At the r2SCAN level, ZnTl₂SiTe₄ (I4̄2m) shows a bulk modulus K of 25 GPa. According to HSE06, Zr₄O₅N₂ (I4cm) has a calculated smallest direct gap of 3.74 eV and a bandgap calculated with spin–orbit coupling (SOC) of 3.59 eV. According to r2SCAN, Hf₅Si₄ (P4₁2₁2) has a shear modulus of 95 GPa and a modulus of elasticity of 237 GPa. According to r2SCANh, BiBa₁₆P₇O₂₄N₈ (Cm) has a net spin moment of 0.0 μB per atom. According to r2SCAN+rVV10, a (113̄) slab of MoLiRbO₄ (Cc) has a surface formation energy of 0.5 J/m². At the r2SCAN level, Mn3Al2Ge (P4/mmm) shows a net spin moment of 0.0 μB per atom. According to RPA, on RPBE's structures, a (111) slab of Cu3Au-type InPt₃ has a RPA adsorption energy of CO of -1.37 eV. According to r2SCAN, Ag₂CaLi₃ (C2/m) has a bulk modulus K of 30 GPa. According to r2SCAN, the (221) surface of SrSmGa3O7 (Cmm2) has a surface formation energy of 1.1 J/m². At the r2SCAN+rVV10 level, ordered In₀.₇₅Al₀.₂₅N (Cm) shows a volumetric mass density of 6.31 g cm⁻³, an energy relative to competing phases of 66 meV per atom and a cohesive energy (E_coh) of 4.32 eV per atom. According to HSEsol, Zn₇Mg₂₄CaTe₃₂ (P4̄3m) has a calculated band gap Eg of 2.7 eV. At the the study of adsorption in HSE06 (starting from r2SCAN's structures) level, the (110) surface of clinopyroxene CaZnGe2O6 (C2/c) shows an energy of hydrogen adsorption with the Heyd–Scuseria–Ernzerhof (HSE06) functional of 0.70 eV. According to r2SCAN+rVV10, BeZnSe₂ (P4̄m2) has a volumetric mass density of 4.91 g cm⁻³, an energy relative to competing phases of 26 meV per atom and a cohesive energy (E_coh) of 3.60 eV per atom. At the r2SCAN level, Mg2Cd3In6 (P-1) shows a bulk modulus K of 45 GPa. At the r2SCAN level, a (010) slab of GaLa₂N₃ (C2/c) shows a surface formation energy of 1.1 J/m². At the r2SCAN+rVV10 level, CuGeAsS (R3m) shows an elongation of the Wulff polyhedron of 1, a Wulff shape flatness of 1.43, a Wulff area ratio A_{hkl}/A_total for the dominant form of 35 %, a ⟨γ⟩_Wulff of 0.69 J/m², a formation energy ΔEf for a 5 nm crystallite of -0.148 eV per atom and an equilibrium morphology sphericity of 0.90. According to r2SCAN, Ru₆₃Ni (Fmm2) has an average volume per atom of 13 A^3/atom. According to HSE06, BiErSr₂O₆ (P2₁/c) (remark: 4f levels left out) has a calculated smallest direct gap of 4.02 eV. At the r2SCAN, from the Fermi surface level, BiRhSr (Pnma) shows a ⟨ωp⟩ of 3.16 eV. At the HSEsol level, Mo₈Sc₁₅BiO₄₈ (Fmm2) shows a bandgap calculated with spin–orbit coupling (SOC) of 2.48 eV, a volumetric mass density of 4.84 g cm⁻³ and an energy relative to competing phases of 70 meV per atom. At the r2SCAN level, Rh₃Ni₃Ti₂ (Pmmm) shows a site magnetic moment (max.) of 0.58 Bohr magnetons, a magnetization of 0.21 T, an absolute DOS spin polarization at EF of 24 % and an energy advantage of parallel spin alignment over the best alternative arrangement of 30 meV per magnetic atom. According to r2SCAN+rVV10, a neutral missing Sn atom in SnAg₄Te₅ (I4/m) (Sn-rich) has an E_f of 1.1 eV. According to r2SCAN, a F interstitial defect in SnZrCu₂ (P6₃/mmc) has a F–host binding energy for a single guest atom of 1.38 eV, an excess volume of the cell with one added F atom over the pristine cell of 8.1 Å3 and a net spin moment change of the simulation cell after inserting one fluorine atom of 0.00 Bohr magnetons. According to r2SCAN, a (001) slab of Bi₅O₂S₅ (C2/m) has a surface formation energy of 0.2 J/m². According to r2SCAN, GdNiZn (P-62m) (remark: the magnetic order is undecided) has a site magnetic moment (max.) of 7.09 Bohr magnetons, a magnetization of 0.00 T, an absolute DOS spin polarization at EF of 0.00 % and an energy advantage of parallel spin alignment over the best alternative arrangement of -3 meV per magnetic atom. At the PBEsol level, Ti₈NiCa₃F₄₀ (P1) shows a ΔHf of -3.4 eV per atom. At the PBEsol level, Co3Al3Si4 (Im-3m) shows a net spin moment of 0.0 μB per atom. At the r2SCAN level, Pt₂MnSc (I4/mmm) shows a ΔHf of -1.0 eV per atom. According to HSE06, Rb2SrNb2O7 (I4/mmm) has a calculated smallest direct gap of 3.48 eV. At the r2SCAN level, a (314) slab of ZnIr₃Sc₄ (I4/mmm) shows a surface formation energy of 1.8 J/m². According to r2SCAN+rVV10, a (100) slab of TlKGeTe₅ (I4/mcm) has a surface formation energy of 0.3 J/m². According to r2SCAN+rVV10, Tl₃Sc₁₀Sb₃ (P6̄2m) (remark: the magnetic order is undecided) has a net spin moment of 0.1 μB per atom.